Within PBEsol on HSE06 geometries, the complex formed by B on the Si site and F on the O site in α-quartz silica (charge -1, spin 1/2, about C1 symmetry, nucleus: F with 1 B at 1.48 Å, part of the defect, 2.1 Å from the atom with the most spin) (remark: this charge is never the stable one; in a test radical the isotropic part was over 25% off the all-electron value) is found to have a ¹⁹F isotropic hyperfine interaction A_iso of 1001 MHz and an anisotropic ¹⁹F hyperfine constant b (A∥ = a + 2b) of 121 MHz.

Within HISS, the complex formed by an Au substitutional and a H interstitial defect in silicon (Si) (M_tot = 1 μ_B at q = -1, M_tot = 0 μ_B at q = -2) (remark: such values missed their lab check) is found to have a vertical optical transition energy for electron ionization at q = -2 of 0.37 eV, an E_em for hole capture at q = -2 (vertical, if radiative) of 1.05 eV and a vertical optical transition energy for hole ionization at q = -1 of 1.38 eV.

Within r2SCAN on r2SCAN+rVV10 geometries, a freestanding Hf0.5Zr0.5O2 membrane with (001) faces and 4 cation layers, derived from the polar oIII polymorph (Pca2_1) (adsorbed OH⁻/H⁺ pairs at 1 per 26 Å² (anion on the positive face, cation on the negative), alternately stacked Hf and Zr planes, polar direction parallel to c) (remark: not checked against measurements) is found to have a surface energy per unit area (mean of both faces, relative to the crystal and free H2O at 0 K) of 1.26 J m⁻², a total energy referenced to the bulk monoclinic (P21/c) crystal and isolated H2O molecules at T = 0 K of 577.4 meV per cation and an E(parent bulk) − E(monoclinic P21/c bulk) of 55.3 meV per cation.

CpH adsorbed on bare Mo(110) (molecular adsorbate, areal density 0.89 nm⁻²) was studied in r2SCAN+rVV10, where its Bader net charge on the adsorbed molecule or its fragments equals -0.87 e and its adsorption-induced work function change equals -0.72 eV.

S substituting for Ni at the metastable form of the coincidence interface of Si-terminated NiSi2(111) with O-terminated α-quartz SiO2(0001) (solute occupying an Ni site 0.7 Å from the interface plane, one per 0.88 nm², surface cells matched 7:4, rotated by 19.1°, SiO2 strained 2.4% and 2.4%) was studied in r2SCAN (remark: not checked against measurements; an idealized interface, with no sites tried inside the SiO2; the partner has distorted; the clean interface may be only metastable; the solute relaxes over 1 Å off that site), where its segregation energy relative to a substitutional site in bulk NiSi2 (negative = favorable segregation) equals -4.10 eV.

Within HSE06 on r2SCAN geometries, a Ga atom (bonded to 5 O; 3.87 Å from the defect) at an O vacancy holding one H (charge +1; as H on metal; the missing O was bonded to 2 In and 1 Ga; nearest metals In at 2.0 Å, In at 2.2 Å, Ga at 2.9 Å, Ga at 3.1 Å and Zn at 3.2 Å) in a-InGaZnO4 at a low density of 5.53 g/cm³ (remark: such values missed their lab check; a learned potential made the glass) is found to have a nuclear quadrupole coupling constant C_Q of ⁷¹Ga of 23.9 MHz.

Within DD-RSH-CAM, C on the P site in ordered InAs0.25P0.75 (P-43m) (alloy with an ordered atomic arrangement) (remark: this method missed its lab check) is found to have a highest stable charge q of 0.00 e and a minimum stable charge state of -1 e.

the reaction Mo(N(CH3)2)4(g) + 6 SiH2Cl2(g) → MoSi2(s) + 4 SiHCl3(g) + 4 CH3NCH2(g) + 6 H2(g) was studied in RPBE//rev-vdW-DF2 (remark: this method missed its lab check, putting depositions too far uphill), where its electronic energy change of the reaction, ΔE equals 0.93 eV, its Gibbs free energy of reaction at 200 °C and 1 bar partial pressure of each gas equals -4.03 eV, its Gibbs free energy of reaction at 300 °C and 1 bar partial pressure of each gas equals -4.89 eV and its Gibbs free energy of reaction at 400 °C and 1 bar partial pressure of each gas equals -5.77 eV.

Within r2SCAN+rVV10, monoclinic P21/c Hf0.5Zr0.5O2 with 3.12% cation-site Zn doping and 1.56% of O sites vacant for charge compensation (on a (111) polar-phase template at -2% epitaxial strain, in its own energetically favored orientation, one Zr16Hf15ZnO63 quasirandom configuration) (remark: the monoclinic phase is strongly distorted) is found to have a Zn effective coordination number of 4.9, a mean bond length around Zn of 2.073 Å, a Hf effective coordination number of 6.4, a mean bond length around Hf of 2.110 Å, a Zr effective coordination number of 6.3 and a mean bond length around Zr of 2.124 Å.

Within RPBE//r2SCAN+rVV10, the ligand transfer F* + SiHCl(CH3)2 → Cl* + SiHF(CH3)2, which hands Cl to a top Zr atom (originally bonded to 5 F and 3 O) on fluorinated (-111)-oriented slab of monoclinic ZrO2 with 18.0 × 10¹⁴ fluorine atoms per cm² (surface area of 1.33 nm² per cell) (remark: not checked against measurements; the ligand ends on another atom; the starting site has a lower form; the surface is metastable, as it has a lower form) is found to have an energy of the separated products relative to the separated reactants of 0.27 eV.

orthorhombic copper germanium selenide (geometry optimized at the r²SCAN level, axis convention a < c < b) was studied in PBEsol + Boltzmann transport with a constant relaxation time (remark: the same calculation in r2SCAN missed its lab check on Hall coefficients for a constant mean free path; it has a gap, or nearly one, in some functional, so may be no metal; a component's sign depends on the scattering that is assumed; so anisotropic that a polycrystal's value can lie far from the mean), where its ordinary R_H (B ∥ a, B → 0, 295 K) equals -65.8 ×10⁻¹⁰ m³/C, its ordinary low-field Hall coefficient R_H for B ∥ b at 295 K (negative for electrons) equals -31.1 ×10⁻¹⁰ m³/C, its initial slope dρ_H/dB of the ordinary Hall resistivity at 295 K for B ∥ c (negative if electron-like) equals -103 ×10⁻¹⁰ m³/C and its direction-averaged initial slope dρ_H/dB of the ordinary Hall resistivity at 295 K (negative if electron-like) equals -66.7 ×10⁻¹⁰ m³/C.

Within LAK ΔSCF on r2SCAN geometries, a Ta atom (bonded to 5 N at 2.13 to 2.26 Å; in the electrode's outer plane) in a stack of HfO2 (amorphous) contacted on both sides by TaN(001) (remark: atoms' shifts narrowly missed their lab check; one small model of the interface) is found to have a Fermi-referenced Ta 4f binding energy of the solid minus the vacuum-referenced value for TaF5 gas of -11.87 eV and a Ta 4f binding energy shift relative to the average peak position in the electrode interior of -0.21 eV.

Within HSE06 on r2SCAN geometries, a Zn atom (bonded to 5 O; to 4 O without the defect; 3.84 Å from the defect) at interstitial H (charge -1; as a hydroxyl; nearest metals Zn at 2.4 Å, Zn at 2.5 Å, Zn at 2.6 Å, Ga at 2.6 Å and Zn at 3.0 Å) in amorphous In-Ga-Zn-O (In:Ga:Zn = 1:3:6) (remark: such values missed their lab check; a learned potential made the glass; metals trap two of the electrons, and in HSE06 such forms are almost never as stable as charge +1; includes a lasting rearrangement of the glass) is found to have a ⁶⁷Zn quadrupolar coupling constant C_Q of 31.7 MHz.

Hf0.5Zr0.5O2:(Al,Ta) in the polar Pca2₁ phase, on 12.5% and 12.5% of cation sites respectively (zero stress, one Hf12Zr12Al4Ta4O64 special quasirandom structure (SQS)) was studied in PBEsol (remark: not checked against measurements; uncertain, as one strain is very soft), where its isotropic aggregate bulk modulus, (K_V + K_R)/2 equals 101 GPa and its shear modulus (Voigt–Reuss–Hill average) equals 69 GPa.

Within rev-vdW-DF2//r2SCAN+rVV10, the reaction H2(g) → H* + H* (dissociative adsorption; H goes to the In adatom and H to the In rest atom) at an adatom and the nearest rest atom (bare In and bare In) on clean In-adatom InN(0001)-(2×2) surface (A = 1.30 nm² per surface cell) (remark: not checked against measurements; its electronic state is in doubt; the path was followed in a higher electronic state) is found to have an energy of the product relative to the separated reactants of -0.50 eV.

fluorine at the coincidence interface joining Ir(111) to bcc Ta(110) (A = 0.77 nm² per solute, coincidence lattice of 6:5 surface meshes, azimuthal rotation 19.5°, Ta strained by 0.8% and -1.3%) was studied in r2SCAN (remark: not checked against measurements; an idealized interface, with no sites tried inside the Ta), where its energy change on moving the solute from a substitutional site in bulk Ir to the most stable segregation site equals -3.47 eV.